3C-SiC in F-43m, vanadium-for-C substitution, charge state +1, 2 unpaired electrons, off-site V resembling a vacancy-interstitial pair by r2SCAN meta-GGA → V self-force constant along the softest principal axis 12.3 eV/Å², intermediate principal on-site spring constant k_mid of vanadium 28.8 eV/Å², on-site IFC of V (stiffest axis) 31.5 eV/Å²